When Tl2Zn3S4 [Ibam] (ion: Zn, by: vacancy, directions: 1) is calculated with r2SCAN (on a learned potential's structures, which DFT didn't relax again where its forces were small, with any size correction from that potential's own relaxations), the activation energy for zinc vacancy hopping is 0.54 eV. We ran r2SCAN (on a learned potential's structures, which DFT didn't relax again where its forces were small, with any size correction from that potential's own relaxations) on Rb2Zn3S4 [Ibam] and found that its activation energy for zinc vacancy hopping is 0.40 eV.